hybrid DFT (HSE06) predicts that cubic Mg6Zn2N [Fm-3m] has a lowest ω_opt(Γ) (< 0 if imaginary) of 77.87 cm⁻¹.

DFT (r2SCAN) predicts that triclinic Li4Sn2Se3STe2 [P1] has a lowest ω_opt(Γ) (< 0 if imaginary) of 38.53 cm⁻¹, a mean electronic dielectric constant ε_∞ of 5.537 and a direction-averaged n(0) of 2.353.

HSE06+D3 predicts that monoclinic B2BrI5 [Pm] (pressure: 6 GPa) has a lowest ω_opt(Γ) (< 0 if imaginary) of 48.82 cm⁻¹.

DFT (r2SCAN) gives tetragonal AgCu2SbTe4 [I-42m] a lowest ω_opt(Γ) (< 0 if imaginary) of 38.22 cm⁻¹, a lattice thermal conductivity at 300 K, averaged over x, y and z of 2.778 W/mK, a κ_L perpendicular to c at 300 K of 2.994 W/mK, a c-axis component of the lattice thermal conductivity tensor at 300 K of 2.344 W/mK and a mean phonon thermal conductivity κ_ph at 300 K, excluding phonon-isotope scattering of 2.794 W/mK.

hybrid DFT (HSE06) predicts that orthorhombic CdBe3S3Se [Pmm2] (+3% strain along [100], no Poisson relaxation) has a lowest ω_opt(Γ) (< 0 if imaginary) of 71.63 cm⁻¹.

DFT (PBEsol) predicts that trigonal SrSnP2O8 [P-3] has a lowest ω_opt(Γ) (< 0 if imaginary) of 54.84 cm⁻¹, a mean electronic dielectric constant ε_∞ of 3.119, a direction-averaged n(0) of 1.766 and a birefringence (n_e − n_o) of 0.033.

SevenNet-l3i5 (machine-learned potential) predicts that CuAl2-type Ta2Ni (+1% (100) biaxial strain) has a lowest ω_opt(Γ) (< 0 if imaginary) of 82.05 cm⁻¹.

DFT (PBEsol) predicts that tetragonal LiIn3P2Se2 [P-4m2] has a lowest ω_opt(Γ) (< 0 if imaginary) of 46.66 cm⁻¹.

DFT (PBEsol) gives orthorhombic Ga2AsSb [Pmm2] a lowest ω_opt(Γ) (< 0 if imaginary) of 45.49 cm⁻¹, a lattice thermal conductivity at 300 K, averaged over x, y and z of 15.06 W/mK and a mean phonon thermal conductivity κ_ph at 300 K, excluding phonon-isotope scattering of 15.28 W/mK.

SOGGA predicts that cubic Ca2AuBi [Fm-3m] (-2.25% (001) biaxial strain) has a lowest ω_opt(Γ) (< 0 if imaginary) of 36.79 cm⁻¹.

DFT (r2SCAN) gives rhombohedral Na2SrPbCl6 [R3] (+1.12% shear, axes [11-20] and [1-100]) a lowest ω_opt(Γ) (< 0 if imaginary) of 62.52 cm⁻¹, a mean electronic dielectric constant ε_∞ of 2.853 and a direction-averaged n(0) of 1.689.

MACE-MPA-0 (machine-learned potential) predicts that cubic Ta3As [Pm-3n] has a lowest ω_opt(Γ) (< 0 if imaginary) of 84.44 cm⁻¹.

DFT (PBEsol) predicts that In4AsP3 [Cm] has a lowest ω_opt(Γ) (< 0 if imaginary) of 44.61 cm⁻¹.

DFT (r2SCAN) gives cubic NaScOsH6 [F-43m] (pressure: 8 GPa) a lowest ω_opt(Γ) (< 0 if imaginary) of 202.9 cm⁻¹.

hybrid DFT (HSE06) predicts that rutile tin dioxide (+2.4% shear, axes [001] and [110]) has a lowest ω_opt(Γ) (< 0 if imaginary) of 129.4 cm⁻¹.

DFT (r2SCAN) gives SrSF [C2/m] a lowest ω_opt(Γ) (< 0 if imaginary) of 96.60 cm⁻¹.